Computed values

reaction Ru(Me-amd)2(CO)2* → Ru(Me-amd)2(CO)* + CO* on Al-terminated RuAl(100) precovered with 2.5 CH3 per nm², 1.61 nm² cell, Me-amd: N,N'-dimethylacetamidinate | rev-vdW-DF2 (remark: the barrier may be far too high, as the path may not begin at the reactant's lowest pose; the saddle has no imaginary mode on a rigid slab; DFT didn't follow the whole path) | length of the breaking Ru-C bond in the transition state: 2.29 Å | net Bader charge of the adsorbate at the transition state: -2.10 e | ZPE correction to the forward barrier: -0.06 eV
reaction Ru(dmbd)(CO)3* → Ru(CO)3* + dmbd* on Ru(10-15) precovered with 5.9 O per nm², 1.69 nm² cell, dmbd: 2,3-dimethylbutadiene | rev-vdW-DF2 (remark: the layer rearranges into a higher form than its reference, and a lower one may exist; the search may have missed a lower arrangement of the layer; a lower path, on which other bonds change too, may exist; DFT didn't follow the whole path) | length of the breaking Ru-C bond in the transition state: 3.02 Å | abs(ν_imag) at the TS, rigid slab: 36 cm⁻¹ | net Bader charge of the adsorbate at the transition state: -0.81 e | ZPE correction to the forward barrier: -0.09 eV